Computed values

r²SCAN gives VPt (P4/mmm) a shortest Pt–Pt bond length of 2.71 angstrom and a shortest V–V bond length of 2.71 angstrom. r²SCAN gives Fr$_{2}$KRhF$_{6}$ (Fm$\bar{3}$m, no. 225) a NN Rh–F separation of 1.99 angstrom, a NN K–F separation of 2.58 angstrom and a NN Fr–F separation of 3.25 angstrom. r²SCAN+rVV10 predicts that NaPuSn$_{2}$Cl$_{8}$ (P$\bar{1}$, no. 2) has a NN Sn–Cl separation of 2.57 angstrom, a NN Pu–Cl separation of 2.71 angstrom and a NN Na–Cl separation of 2.76 angstrom. r²SCAN+rVV10 gives Na$_{2}$SbAsTe$_{4}$ (P2/m, no. 10) a NN As–Te separation of 2.93 angstrom, a NN Sb–Te separation of 3.05 angstrom and a NN Na–Te separation of 3.16 angstrom. r²SCAN+rVV10 predicts that C$_{7}$H$_{8}$ClNO$_{6}$ (P$\bar{1}$, no. 2) has a NN H–O separation of 0.99 angstrom, a NN H–N separation of 1.03 angstrom, a NN C–H separation of 1.08 angstrom, a NN C–O separation of 1.22 angstrom, a shortest C–C bond length of 1.38 angstrom and a NN O–Cl separation of 1.45 angstrom. r²SCAN+rVV10 predicts that Li(N$_{2}$H$_{4}$)$_{2}$(BH$_{4}$) (Pca2$_{1}$, no. 29) has a NN N–H separation of 1.02 angstrom, a NN B–H separation of 1.22 angstrom and a NN Li–N separation of 2.05 angstrom. r²SCAN+rVV10 predicts that C$_{13}$H$_{14}$BClN$_{4}$O$_{4}$ (P$\bar{1}$, no. 2) has a NN H–O separation of 0.97 angstrom, a NN H–N separation of 1.03 angstrom, a NN C–H separation of 1.08 angstrom, a NN C–O separation of 1.23 angstrom, a NN C–N separation of 1.34 angstrom and a NN B–O separation of 1.36 angstrom. r²SCAN gives Ba$_{3}$Ag$_{9}$Al$_{2}$ (Immm, no. 71) a NN Ag–Al separation of 2.69 angstrom, a shortest Ag–Ag bond length of 2.78 angstrom and a NN Ba–Ag separation of 3.40 angstrom. r²SCAN gives V$_{5}$MoSb$_{2}$ (P$\bar{4}$m2, no. 115) a shortest V–V bond length of 2.45 angstrom, a NN V–Mo separation of 2.48 angstrom and a NN V–Sb separation of 2.73 angstrom. r²SCAN gives Na$_{2}$AgTcF$_{8}$ (Cmmm, no. 65) a NN Tc–F separation of 1.93 angstrom, a NN Ag–F separation of 2.01 angstrom and a NN Na–F separation of 2.23 angstrom. r²SCAN gives Y$_{7}$Zr (Fm$\bar{3}$m, no. 225) a shortest Y–Y bond length of 3.57 angstrom and a NN Y–Zr separation of 3.57 angstrom. r²SCAN+U gives Mg30CoSnO32 (P4/mmm) a NN Mg–O separation of 1.95 angstrom, a NN Co–O separation of 1.96 angstrom and a NN Sn–O separation of 2.28 angstrom. r²SCAN gives CaTiAs (P4/nmm, no. 129) a NN Ti–As separation of 2.74 angstrom and a NN Ca–As separation of 2.97 angstrom. r²SCAN predicts that Sc2Fe3Pt (P63/mmc) has a shortest Fe–Fe bond length of 2.42 angstrom, a NN Fe–Pt separation of 2.61 angstrom and a NN Sc–Pt separation of 2.94 angstrom. r²SCAN gives YScZn$_{10}$ (Pmmm, no. 47) a shortest Zn–Zn bond length of 2.51 angstrom, a NN Sc–Zn separation of 2.93 angstrom and a NN Y–Zn separation of 3.04 angstrom. r²SCAN+U gives Li$_{2}$CeAmMo$_{4}$O$_{16}$ (P$\bar{4}$, no. 81) a NN Mo–O separation of 1.77 angstrom, a NN Li–O separation of 2.21 angstrom, a NN Am–O separation of 2.41 angstrom and a NN Ce–O separation of 2.46 angstrom.